{"formula": "Ni3Al (trinickel aluminide)", "sg": "Pmmn", "case": "(0 0 1) face, 8.6-Å-thick slab", "xc": "DFT-PBEsol", "γ_surf [J/m2]": 2.18}
{"formula": "SnO", "sg": "P212121", "case": "(010) surface, 5.4 Å film", "xc": "DFT-HSE06", "γ_surf [J/m2]": 0.27}
{"formula": "(1 1 0) Al4ZnNi surface", "sg": "I4_1/amd", "case": "4.1-Å-thick slab", "xc": "DFT-r2SCAN", "γ_surf [J/m2]": 1.37}
{"formula": "(1 1 0) AgFeZr4 surface", "sg": "P4/mcc", "case": "9.2-Å-thick slab", "xc": "DFT-r2SCAN", "γ_surf [J/m2]": 1.26}